First-principles data

According to HLE17, monoclinic NbSi3C3Sn in Pm has a density of states within about 0.2 eV of the Fermi level of 0.340 states/eV per atom.

At the GAM level, hexagonal Mo2ZrN3 in P-6m2 shows a volume of 10.8 Å³ per atom.